Within hybrid DFT (HSE06), Rb3NaU3S8 in R-3m is found to have a calculated band gap of 2.4 eV.
AgMg2InTe4 in I-42m was studied in hybrid DFT (HSE06), where its calculated band gap equals 2.0 eV.